First-principles data

## amorphous InGaZnO4 of low density (5.24 g/cm³), Zn atom (neighbours O at 1.86 and 1.99 Å; H at 1.63 and 1.87 Å; nearest metal Zn at 2.84 Å; 1.63 Å from the defect) at an O vacancy holding two H (charge 0; as two H on metals; the missing O was bonded to 2 Ga and 1 Zn; nearest metals Zn at 1.7 Å, Ga at 2.0 Å, Ga at 2.7 Å, Zn at 2.8 Å and Zn at 3.5 Å)
LAK ΔSCF on r2SCAN geometries results
remark: not checked against measurements; a learned potential made the glass; includes a lasting rearrangement of the glass
ΔE_B(Zn 2p) with respect to the pristine-film Zn average: 0.63 eV